[r²SCAN] HfCuAl (space group Imm2): resistivity–mean free path product along the worst axis = 22.3 ×10⁻¹⁶ Ω m²
[r²SCAN] tetragonal Ir2WMg (space group P4/mmm, No. 123): resistivity–mean free path product along the worst axis = 8.83 ×10⁻¹⁶ Ω m²
[r²SCAN] orthorhombic Al2AuCu (space group Pmm2, No. 25): resistivity–mean free path product along the worst axis = 13.6 ×10⁻¹⁶ Ω m²
[r²SCAN] orthorhombic Bi2GaPd3 (space group Cmc2_1, No. 36): resistivity–mean free path product along the worst axis = 27.0 ×10⁻¹⁶ Ω m²
[r²SCAN] Hf4AlC2Sb (space group P-6m2): resistivity–mean free path product along the worst axis = 75.5 ×10⁻¹⁶ Ω m²
[r²SCAN] tetragonal ZnCu12Ge3 (space group P4/mmm, No. 123): resistivity–mean free path product along the worst axis = 10.5 ×10⁻¹⁶ Ω m²
[r²SCAN] tetragonal Pt6CrTa (space group P4/mmm, No. 123): resistivity–mean free path product along the worst axis = 19.1 ×10⁻¹⁶ Ω m², degree of transport spin polarisation = 15 %
[r²SCAN] Lu3Os (space group Pnma): resistivity–mean free path product along the worst axis = 40.2 ×10⁻¹⁶ Ω m²
[r²SCAN] trigonal InRh3Hf2 (space group P-3m1, No. 164): resistivity–mean free path product along the worst axis = 15.1 ×10⁻¹⁶ Ω m²
[r²SCAN+U+rVV10] MnAu2Br6 (space group C2/c): resistivity–mean free path product along the worst axis = 730 ×10⁻¹⁶ Ω m², degree of transport spin polarisation = -12 %
[r²SCAN] W2RhIr (space group Pmm2): resistivity–mean free path product along the worst axis = 8.61 ×10⁻¹⁶ Ω m²
[r²SCAN] tetragonal InWNb14 (space group P4/mmm, No. 123): resistivity–mean free path product along the worst axis = 8.93 ×10⁻¹⁶ Ω m²